{"formula": "RuRh₄Ni₅", "sg": "P3m1, #156", "xc": "PET-OMat-S (machine-learned potential)", "VRH shear modulus G [GPa]": 88.70, "polycrystalline Young's modulus (Hill) [GPa]": 234.7, "elastic stiffness coefficient c11 [GPa]": 367.6, "elastic stiffness coefficient c12 [GPa]": 161.8, "elastic stiffness coefficient c13 [GPa]": 142.5, "elastic stiffness coefficient c33 [GPa]": 361.8}
{"formula": "Ti2AuAg", "sg": "I4/mmm", "xc": "MACE-MPA-0 (machine-learned potential)", "VRH shear modulus G [GPa]": 37.56, "polycrystalline Young's modulus (Hill) [GPa]": 102.4, "E − E(Pmma) [meV atom⁻¹]": 103.6, "Poisson's ratio (Hill)": 0.363, "longitudinal acoustic velocity (polycrystalline average) [km/s]": 4.235, "polycrystalline transverse sound velocity [km/s]": 1.963}